We ran BLYP on the CoNiSi4 (101) surface in P4/mmm (thickness t = 6.2 Å) and found that its work function is 4.5 eV.
When the α-hafnium metal (11-20) surface (thickness t = 9.6 Å) is calculated with WC (remark: doubtful: it includes the strain energy of another functional's geometry), the surface energy is 2.2 J/m².
When the alpha-quartz germanium oxide (0001) surface in P3_121 (thickness t = 9.5 Å) is calculated with DFT-PBEsol, the mean distance to the nearest neighbour is 1.743 Å, the distance between the film's outermost nuclei is 7.099 Å and the shortest distance between two atoms is 1.735 Å.
We ran DFT-PBEsol on Sb in Im-3m (remark: doubtful) and found that its density of states within about 0.4 eV of the Fermi level is 0.624 states/eV per atom.
We ran DFT (r2SCAN) on the (11-20) surface of In3Al2P2As3 in R3m (8.3 Å film) and found that its surface energy is 0.7 J/m².
When ordered In0.2Al0.8P in R3m is calculated with PET-OMAD-S+D3(BJ) (machine-learned potential), the lowest optical phonon at the zone centre (negative if imaginary) is 46.71 cm⁻¹.
When the (11-20) surface of Si2GeSn in P3m1 (8.1 Å film, hydrogen-capped) is calculated with DFT-PBEsol, the distance between the film's outermost nuclei other than H is 6.425 Å and the shortest distance between two atoms other than H is 2.358 Å.
When P substituting for O in a sheet of H2CdO2 (25% P) is calculated with DFT (LDA), the theoretical widest gap near the Fermi level is 0.299 eV and the theoretical gap between filled and empty levels is 0.000 eV.
When BiSb3Se2Te4 in Pm is calculated with hybrid DFT (HSE06), the theoretical band gap is 0.8 eV.
When tetragonal diplatinum silicide is calculated with DFT-PBEsol, the density of states within about 0.2 eV of the Fermi level is 0.253 states/eV per atom and the mean Fermi velocity is 10.44 10⁵ m/s.
We ran DFT (r2SCAN) on ordered PdGe0.5Si0.5 in Pm (remark: doubtful: it includes the strain energy of another functional's geometry) and found that its formation energy is -0.5 eV per atom.
When GaAl2As2Sb in P3m1 is calculated with PET-OMat-S+D3(BJ) (machine-learned potential), the formation energy is -0.2 eV per atom.
When the (100) surface of ZrNiSi2 in Pmn21 (9.7 Å film) is calculated with DFT-PBE, the density of states within about 0.2 eV of the Fermi level is 0.428 states/eV per atom.
When tetragonal tungsten silicide in I4/mmm is calculated with DFT-PBEsol (remark: doubtful: it includes the strain energy of another functional's geometry), the formation energy is -0.4 eV per atom. Experimentally, it has a formation enthalpy of -91.8 kJ/mol.
When a neutral O-site vacancy (V_O) (4-fold site) in CaPtO3 in Cmcm (supercell size: 30 atoms, reference: pure elements) is calculated with vdW-DF-cx (remark: doubtful: it includes the strain energy of another functional's geometry), the formation energy is 3.2 eV.
When lanthanum hexaboride in Pm-3m is calculated with DFT-PBE, the lattice constant a is 4.152 Å. Experiment gives it a = 4.145 Å.
We ran DFT-PBEsol on a neutral Bi vacancy (site 2 of 2) in Bi2FeAlO6 in R3 (40-atom cell) (remark: not the ground state) and found that its net spin moment of the cell is 17 μB and its largest spin moment on one atom is 3.687 μB.
When Hf3CN2 in P-3m1 is calculated with PET-OMAD-S (machine-learned potential), the shear modulus (Hill average) is 164.6 GPa, the Young's modulus (Hill average) is 405.3 GPa, the elastic constant C11 is 461.4 GPa, the elastic constant C12 is 134.0 GPa, the elastic constant C13 is 161.8 GPa and the elastic constant C33 is 424.9 GPa.
We ran DFT (LDA) on ScInGa2O6 in R3 and found that its formation energy is -2.6 eV per atom.
We ran DFT-PBE on pyrite titanium(IV) oxide (remark: doubtful: it includes the strain energy of another functional's geometry) and found that its formation energy is -2.8 eV per atom. In the lab, TiO2 (phase not stated) shows a formation enthalpy of -944 kJ/mol (298 K).
We ran rev-vdW-DF2 on ordered GeS0.125Se0.625Te0.25 in Pm and found that its volume is 24 Å³ per atom.
When a neutral O-site vacancy (V_O) in β-cristobalite silicon(IV) oxide in I-42d (24 atoms per supercell) is calculated with r²SCAN+rVV10, the theoretical widest gap near the Fermi level is 5.878 eV and the theoretical gap between filled and empty levels is 5.878 eV. In experiments on undoped SiO2 (phase not stated), the band gap is 9.0 eV (indirect).
We ran DFT-PBEsol on a sheet of Mo2NbReS8 and found that its energy of mixing from MoReS4 and MoNbS4 as such sheets is -128.4 meV/atom.
We ran TPSS on an atomically thin sheet of HfSeS and found that its electron affinity is 5.2 eV.